Simulation summary

- Sr₂MnN₃ (Cmce), at T = 600 K: r2SCAN cubic anharmonicity of the forces at classical thermal amplitudes as a percentage of the harmonic term 22, four-phonon percentage of the total scattering rate of heat-carrying phonons 15, wave-like tunneling share of κ_L in percent 22
- Al₂SeS₂ (I4₁md), at T = 300 K: r2SCAN+rVV10 cubic anharmonicity of the forces at classical thermal amplitudes as a percentage of the harmonic term 17, four-phonon percentage of the total scattering rate of heat-carrying phonons 17, wave-like tunneling share of κ_L in percent 2